Q: What does TASK give for a near-interfacial H_i defect in a heterostructure of HfO2/SiO2 on Si0.75Ge0.25(001) epitaxially strained to Si (6.6 Å into the Si0.75Ge0.25 from interface 4, the lower (001) face of Si0.75Ge0.25 against SiO2, bonded to 2 Si at charge +1, bonded to 1 Si at charge -1) (remark: one site in one model; shallow levels aren't counted)?
A: The lowest-energy charge state with the Fermi level at the Si0.75Ge0.25 valence band edge is 1 e and the q(E_F = E_CBM), Si0.75Ge0.25 is -1 e.

Task: estimate the a collision-limit estimate on ωB97M-V//PBE0-D3(BJ) result for the gas-phase reaction Cu(nacnac)(py) → Cu(nacnac) + pyridine (nacnac: N,N'-dimethyl-2,4-pentanediiminato, py: pyridine) (remark: not checked against measurements).
Answer: log₁₀ of the upper-bound high-pressure-limit rate coefficient in s⁻¹ at 200 °C 9.1, log₁₀ of the upper-bound high-pressure-limit rate coefficient in s⁻¹ at 300 °C 10.7 and log₁₀ of the upper-bound high-pressure-limit rate coefficient in s⁻¹ at 400 °C 11.9

Task: estimate the PBEsol + Landauer transport result for the Σ9 (114)[1-10] symmetric tilt grain boundary in fluorite CoSi2 (remark: the same calculation in r2SCAN missed its lab check on pure metals' clean boundaries).
Answer: specific resistance 1.59 fΩ m², average electron reflection coefficient 56.2 % and area-normalized Landauer conductance 0.3539 ×10¹⁵ S/m²

Q: What does r²SCAN+rVV10 give for Si2Cl6 on the clean Ti-terminated TiN(111) surface (coverage 1.08 per nm², intact) (remark: the slab's magnetism is unchecked; the slab's magnetism is probably much exaggerated; at best metastable, as a reacted form is lower in r2SCAN+rVV10)?
A: The shortest Cl-Ti bond length between adsorbate and surface is 2.63 Å, the largest adsorption-induced change in Si-Cl bond length is 0.041 Å and the largest adsorption-induced change in Si-Si bond length is 0.009 Å.

Task: estimate the RPBE ΔSCF on r²SCAN+rVV10 geometries result for a C atom (in C2H5; bonded to 2 H and C, and to 3 Cu of the surface) of reacted ZnEt2 (split into C2H5Zn (on Cu) and C2H5 (on Cu)) on bare Cu(111) surface (coverage 0.67 per nm²) (remark: its lab check passed, but had no case like this; other products may be lower).
Answer: binding energy of the C 1s photoemission line (zero at the Fermi level, calibrated using one measured line) 283.76 eV

Task: estimate the rev-vdW-DF2 result for the reaction SiBrI2* → SiBrI* + I* on Si-terminated C49-TiSi2(021) (axes a < c < b) (remark: not checked against measurements; the surface itself rearranges; an adsorbate has partly split).
Answer: ΔE_rxn (species adsorbed separately) -0.56 eV

Task: estimate the r2SCAN result for an O atom (neighbours Ga at 1.92 Å (which has 5 O), Ga at 2.05 Å (5 O), In at 2.40 Å (7 O), In at 2.44 Å (6 O)) in amorphous In-Ga-Zn oxide (In:Ga:Zn = 2:1:2) (defect-free, quenched sample 1) (remark: not checked against measurements; a learned potential made the glass).
Answer: initial-state chemical shift of the O 1s binding energy from its mean in the defect-free film -0.25 eV

Task: estimate the ωB97M-V/SMD//B3LYP-D4 result for the aqueous reaction of H2SO4 with Si(OH)3–NHSiH3 (a molecular model of silicon nitride) to cleave the Si–N linkage (3 further explicit waters, etchant at 1 mol/L, its parts already together, associative path) (remark: this method missed its lab check; ωB97M-V's Si-N barriers are far below those from measured etch rates).
Answer: largest free energy barrier at 25 °C measured from the reactants or any preceding minimum 29.0 kJ/mol and log10 of the reaction rate per bond in 1/s from the Eyring equation at 25 °C with the preassociated etchant complex at 1 M 7.7

Task: estimate the ωB97M-V//r²SCAN+rVV10 result for the reaction N-H* + Hf(OiPr)4 → N-Hf(OiPr)3* + iPrOH (Hf(OiPr)4 = tetraisopropoxohafnium) at a full inhibitor layer of acetylacetone (enol) (bound by Hacac + NH2* → C5H7O2* + NH3; 3.4 per nm²) on amorphous Si3N4 surface with 4.3 NH2 nm⁻² and 4.3 NH nm⁻² (1.16 nm² cell) (remark: not checked against measurements; crowded by its periodic images; from a constrained structure, not a true saddle; its edge-sharing tetrahedra may be unusually reactive; one patch of a glass that a learned potential made; the slab has a lower form).
Answer: E_a from the adsorbed state 5.35 eV

Task: estimate the ωB97M-V//ωB97X-D3(BJ) result for gaseous In(OiPr)2 (name: diisopropoxoindium).
Answer: In 5s AO contribution to the excess-electron MO (optimized anion) 42 %, O 2p AO contribution to the excess-electron MO (optimized anion) 26 %, In 5p AO contribution to the excess-electron MO (optimized anion) 22 % and rms radius of the added electron's orbital at the anion equilibrium geometry 2.1 Å

Task: estimate the transition-state theory on optB88-vdW//r²SCAN+rVV10 (no better than guessing on published processes) result for the initial uptake of tricarbonyl(trimethylenemethane)ruthenium after the inhibitor N,N-dimethylaniline (100 Pa; a layer with a one-molecule gap in each cell wherever it stays) on bare Ru(0001) versus amorphous SiO2 with 4.1 OH per nm² (precursor at 10 Pa) (remark: r2SCAN+rVV10 missed its lab check on sticking probabilities; first steps on ideal surfaces, not a film's selectivity; one patch of a glass that a learned potential made; the reference surface relaxed to a lower form; the slab has a lower form; this approach missed its lab check on selectivity; uptake on Ru(0001) may be too high).
Answer: log10 of the Ru(0001)/SiO2 uptake rate ratio at 150 °C 4.6

Task: estimate the rev-vdW-DF2 result for SiH3N(C(CH3)(NCH3))(CH3) adsorbed on Si-terminated IrSi(011) (axes b < a < c) (remark: some starts fell apart, so it may be short-lived).
Answer: minimum adsorbate–surface N–Si distance 1.89 Å, maximum C–N bond distance in the adsorbate 1.47 Å, C–C bond length in the adsorbate 1.49 Å, N-Si bond length of the adsorbed species 1.80 Å and maximum Si–H bond distance in the adsorbate 1.50 Å